First-principles data

β-Si3N4(0001) substrate with reactive-site densities of 6.0 NH2/nm² and 6.0 NH/nm², reaction N-H* + SiH4 → N-SiH3* + H2 (first ligand exchange), 1.50 nm² supercell / transition-state theory on ωB97M-V//r2SCAN+rVV10 (remark: r2SCAN+rVV10 missed its lab check on barriers) / log10 of the rate constant of crossing the barrier in s⁻¹ (from the adsorbed state, 300 °C) -1.7 / log10 of the rate constant of crossing the barrier in s⁻¹ (from the adsorbed state, 400 °C) 0.2
otherwise clean Si(001)-2×1, reaction SiH2Cl* → SiHCl* + H* (decomposition of an adsorbed fragment; the group's H moves to a surface Si atom that is three or more bonds from its site, and its Si atom bonds to a surface Si atom that is two bonds from its site) at the two atoms of one dimer (Si-SiH2Cl and Si-Cl), 2.36 nm² cell / transition-state theory on HSE06-D3(BJ)//r2SCAN+rVV10 (remark: r2SCAN+rVV10 missed its lab check on barriers; a bare dimer is flat rather than buckled in some state; a spin crossing wasn't calculated) / log10 of the rate constant of crossing the barrier in s⁻¹ (400 °C) 5.6 / log10 of the rate constant of crossing the barrier in s⁻¹ (600 °C) 7.2 / log10 of the rate constant of crossing the barrier in s⁻¹ (800 °C) 8.3 / log10 of the rate constant of crossing the barrier in s⁻¹ (1000 °C) 9.0
α-cristobalite SiO2(101) with 4.9 single silanols per nm², reaction O-H* + SiH4 → O-SiH3* + H2 (first ligand exchange), 1.63 nm² cell / transition-state theory on ωB97M-V//r2SCAN+rVV10 (remark: r2SCAN+rVV10 missed its lab check on barriers) / log10 of the rate constant of crossing the barrier in s⁻¹ (from the adsorbed state, 300 °C) -3.7 / log10 of the rate constant of crossing the barrier in s⁻¹ (from the adsorbed state, 400 °C) -1.5
Si(110) with H termination away from the reaction site, reaction Br* + H* → HBr(g) (recombinative desorption) at two bonded surface atoms (Si-Br and Ge-H), 1.25 nm² supercell / transition-state theory on HSE06-D3(BJ)//r2SCAN+rVV10 (remark: r2SCAN+rVV10 missed its lab check on barriers; the products lie above the transition state) / log10 of the rate constant of crossing the barrier in s⁻¹ (400 °C) -4.0 / log10 of the rate constant of crossing the barrier in s⁻¹ (600 °C) 0.1 / log10 of the rate constant of crossing the barrier in s⁻¹ (800 °C) 2.6 / log10 of the rate constant of crossing the barrier in s⁻¹ (1000 °C) 4.3
LaF3(0001), ligand transfer F* + SiBr4 → Br* + SiFBr3, which hands Br to a top La atom (originally bonded to 9 F), 1.33 nm² supercell / transition-state theory on HSE06-D3(BJ)//r2SCAN+rVV10 (remark: r2SCAN+rVV10 missed its lab check on barriers) / log10 of the rate constant of crossing the barrier in s⁻¹ (from the adsorbed state, 150 °C) 9.2 / log10 of the rate constant of crossing the barrier in s⁻¹ (from the adsorbed state, 250 °C) 9.8 / log10 of the rate constant of crossing the barrier in s⁻¹ (from the adsorbed state, 350 °C) 10.3
Co(0001) + 1.2 Br nm⁻² (terrace), etch step *CoBr + *Br → CoBr2(g) (the Co is an adatom, and takes Br from the terrace), 0.84 nm² supercell / transition-state theory on RPBE//r2SCAN+rVV10 (remark: not checked against measurements; a higher saddle may lie on the way; the products lie above the transition state; the saddle may be that of another motion) / log10 of the rate constant of crossing the barrier in s⁻¹ (25 °C) 10.4 / log10 of the rate constant of crossing the barrier in s⁻¹ (250 °C) 11.5 / log10 of the rate constant of crossing the barrier in s⁻¹ (600 °C) 12.0
clean platinum (111) surface, reaction MoO2Cl2 → MoO2Cl* + Cl* (dissociative adsorption), 1.07 nm² supercell / transition-state theory on rev-vdW-DF2//r2SCAN+rVV10 (remark: r2SCAN+rVV10 missed its lab check on barriers; a higher saddle may lie on the way; a lower path may exist; its electronic state is in doubt; the saddle covers only a later part of the step; the saddle may be that of another motion) / log10 of the rate constant of crossing the barrier in s⁻¹ (from the start of the path, 100 °C) 11.5 / log10 of the rate constant of crossing the barrier in s⁻¹ (from the start of the path, 200 °C) 11.7 / log10 of the rate constant of crossing the barrier in s⁻¹ (from the start of the path, 300 °C) 11.8 / log10 of the rate constant of crossing the barrier in s⁻¹ (from the start of the path, 400 °C) 11.9
Si(001)-(2×1) with H on the surrounding sites and one Ga atom in the nearest non-bonded equivalent top-layer site, reaction Cl* + H* → HCl(g) (recombinative desorption) at the two atoms of one dimer (Si-Cl and Si-H), hydrogen-free gallium atom, 2.36 nm² lateral cell / transition-state theory on HSE06-D3(BJ)//r2SCAN+rVV10 (remark: r2SCAN+rVV10 missed its lab check on barriers; the products lie above the transition state; the saddle may be that of another motion) / log10 of the rate constant of crossing the barrier in s⁻¹ (400 °C) -5.4 / log10 of the rate constant of crossing the barrier in s⁻¹ (600 °C) -0.7 / log10 of the rate constant of crossing the barrier in s⁻¹ (800 °C) 2.2 / log10 of the rate constant of crossing the barrier in s⁻¹ (1000 °C) 4.3
otherwise H-covered Si(001)-2×1, reaction Cl* + H* → HCl(g) (recombinative desorption) at the two atoms of one dimer (Si-Cl and C-H), 2.36 nm² cell / transition-state theory on r2SCAN+rVV10 (remark: this method missed its lab check on barriers; a lower path may exist; the products lie above the transition state) / log10 of the rate constant of crossing the barrier in s⁻¹ (400 °C) -6.8 / log10 of the rate constant of crossing the barrier in s⁻¹ (600 °C) -2.0 / log10 of the rate constant of crossing the barrier in s⁻¹ (800 °C) 1.1 / log10 of the rate constant of crossing the barrier in s⁻¹ (1000 °C) 3.2
clean tungsten (110) surface, reaction N2H4 → NHNH2* + H* (dissociative adsorption), 1.13 nm² supercell / transition-state theory on RPBE//r2SCAN+rVV10 (remark: r2SCAN+rVV10 missed its lab check on barriers) / log10 of the rate constant of crossing the barrier in s⁻¹ (from the adsorbed state, 100 °C) 5.4 / log10 of the rate constant of crossing the barrier in s⁻¹ (from the adsorbed state, 200 °C) 7.0 / log10 of the rate constant of crossing the barrier in s⁻¹ (from the adsorbed state, 300 °C) 8.0 / log10 of the rate constant of crossing the barrier in s⁻¹ (from the adsorbed state, 400 °C) 8.7
clean TiN(100), reaction HfCl3* → HfCl2* + Cl* (further dissociation; following HfCl4 → HfCl3* + Cl*; the grafted Hf is bonded to one N of the surface), 1.16 nm² supercell / transition-state theory on r2SCAN+rVV10 (remark: not checked against measurements; a lower path may exist; its electronic state is in doubt) / log10 of the rate constant of crossing the barrier in s⁻¹ (100 °C) -2.0 / log10 of the rate constant of crossing the barrier in s⁻¹ (200 °C) 1.0 / log10 of the rate constant of crossing the barrier in s⁻¹ (300 °C) 3.0 / log10 of the rate constant of crossing the barrier in s⁻¹ (400 °C) 4.4
GaN(0001) with H background coverage around the reaction site, reaction CH3* + H* → CH4(g) (recombinative desorption) at two neighbouring top atoms (Sc-CH3 and Ga-H), H coverage of 3/4 monolayer, surface supercell of 1.05 nm² / transition-state theory on RPBE//r2SCAN+rVV10 (remark: r2SCAN+rVV10 missed its lab check on barriers) / log10 of the rate constant of crossing the barrier in s⁻¹ (700 °C) 6.9 / log10 of the rate constant of crossing the barrier in s⁻¹ (900 °C) 7.9 / log10 of the rate constant of crossing the barrier in s⁻¹ (1100 °C) 8.6
otherwise clean Ge(001)-2×1, reaction SiH2* → Si* + H2(g) (elimination from an adsorbed fragment; the group's H leaves with one of its own H atoms) bridging neighbouring atoms of two dimers in one row (Ge and Ge), 2.56 nm² cell / transition-state theory on r2SCAN+rVV10 (remark: not checked against measurements) / log10 of the rate constant of crossing the barrier in s⁻¹ (300 °C) -2.6 / log10 of the rate constant of crossing the barrier in s⁻¹ (400 °C) -0.2 / log10 of the rate constant of crossing the barrier in s⁻¹ (500 °C) 1.6
clean Si(001)-2×1 with one Sb atom just underneath the site, reaction AsH3(g) → AsH2* + H* (dissociative adsorption) at the two atoms of one dimer (bare Si and bare Si), 2.36 nm² supercell / transition-state theory on RPBE//r2SCAN+rVV10 (remark: r2SCAN+rVV10 missed its lab check on barriers; its electronic state is in doubt) / log10 of the rate constant of crossing the barrier in s⁻¹ (from the adsorbed state, 800 °C) 10.2 / log10 of the rate constant of crossing the barrier in s⁻¹ (from the adsorbed state, 1000 °C) 10.6
clean molybdenum (110) surface, reaction CoCp(CO)2 → Co(C5H5)(CO)* + CO* (dissociative adsorption), 1.12 nm² supercell / transition-state theory on rev-vdW-DF2//r2SCAN+rVV10 (remark: r2SCAN+rVV10 missed its lab check on barriers) / log10 of the rate constant of crossing the barrier in s⁻¹ (from the adsorbed state, 100 °C) 10.2 / log10 of the rate constant of crossing the barrier in s⁻¹ (from the adsorbed state, 200 °C) 10.9 / log10 of the rate constant of crossing the barrier in s⁻¹ (from the adsorbed state, 300 °C) 11.3 / log10 of the rate constant of crossing the barrier in s⁻¹ (from the adsorbed state, 400 °C) 11.7
clean silicon (001) surface with a 2×1 reconstruction, reaction SiH3CH3(g) → SiH2CH3* + H* (dissociative adsorption; SiH2CH3 goes to the As atom and H to the Si atom) at the two atoms of one dimer (bare Si and bare As), 2.36 nm² supercell / transition-state theory on HSE06-D3(BJ)//r2SCAN+rVV10 (remark: r2SCAN+rVV10 missed its lab check on barriers; its electronic state is in doubt) / log10 of the rate constant of crossing the barrier in s⁻¹ (from the adsorbed state, 800 °C) 8.7 / log10 of the rate constant of crossing the barrier in s⁻¹ (from the adsorbed state, 1000 °C) 9.2
hydrogen-covered GaN(0001), reaction GaCH3(g) + H* → GaH(CH3)* (insertion in a surface bond) at a surface Ga atom, H coverage of 3/4 monolayer, surface supercell of 1.05 nm² / transition-state theory on HSE06-D3(BJ)//r2SCAN+rVV10 (remark: not checked against measurements) / log10 of the rate constant of crossing the barrier in s⁻¹ (from the adsorbed state, 700 °C) 4.9 / log10 of the rate constant of crossing the barrier in s⁻¹ (from the adsorbed state, 900 °C) 6.3 / log10 of the rate constant of crossing the barrier in s⁻¹ (from the adsorbed state, 1100 °C) 7.3
otherwise clean GaN(10-10) surface, reaction CH3* + H* → CH4(g) (recombinative desorption) at two bonded surface atoms (Al-CH3 and N-H), 1.32 nm² supercell / transition-state theory on RPBE//r2SCAN+rVV10 (remark: r2SCAN+rVV10 missed its lab check on barriers) / log10 of the rate constant of crossing the barrier in s⁻¹ (700 °C) 3.7 / log10 of the rate constant of crossing the barrier in s⁻¹ (900 °C) 5.3 / log10 of the rate constant of crossing the barrier in s⁻¹ (1100 °C) 6.4
anatase TiO2(001) with 4.7 terminal OH groups per nm², hydroxylated, etch step *Ti + *OH + HF(g) + HF(g) → *Ti-F + HF(g) + H2O(g) (HF turning OH into H2O, with a second HF as the proton's relay), 1.28 nm² supercell / transition-state theory on HSE06-D3(BJ)//r2SCAN+rVV10 (remark: not checked against measurements; the products lie above the transition state) / log10 of the rate constant of crossing the barrier in s⁻¹ (from the adsorbed state, 25 °C) 4.1 / log10 of the rate constant of crossing the barrier in s⁻¹ (from the adsorbed state, 250 °C) 7.3 / log10 of the rate constant of crossing the barrier in s⁻¹ (from the adsorbed state, 600 °C) 9.0
clean Si(001)-2×1, with one Sn atom in the nearest like top site that isn't bonded to the site, reaction AsH3(g) → AsH2* + H* (dissociative adsorption) at the two atoms of one dimer (bare Si and bare Si), 2.36 nm² cell / transition-state theory on r2SCAN+rVV10 (remark: this method missed its lab check on barriers; the adsorbed state is at another site) / log10 of the rate constant of crossing the barrier in s⁻¹ (from the adsorbed state, 400 °C) 8.4 / log10 of the rate constant of crossing the barrier in s⁻¹ (from the adsorbed state, 600 °C) 9.4 / log10 of the rate constant of crossing the barrier in s⁻¹ (from the adsorbed state, 800 °C) 10.0 / log10 of the rate constant of crossing the barrier in s⁻¹ (from the adsorbed state, 1000 °C) 10.4
In0.25Ga0.75N(0001) with H background coverage around the reaction site, reaction NH2* + H* → NH3(g) (recombinative desorption) at two neighbouring top atoms (Ga-NH2 and Ga-H), H coverage of 3/4 monolayer, surface supercell of 1.11 nm² / transition-state theory on rev-vdW-DF2//r2SCAN+rVV10 (remark: r2SCAN+rVV10 missed its lab check on barriers; one random arrangement of the alloy; the products lie above the transition state) / log10 of the rate constant of crossing the barrier in s⁻¹ (700 °C) 7.1 / log10 of the rate constant of crossing the barrier in s⁻¹ (900 °C) 8.2 / log10 of the rate constant of crossing the barrier in s⁻¹ (1100 °C) 8.9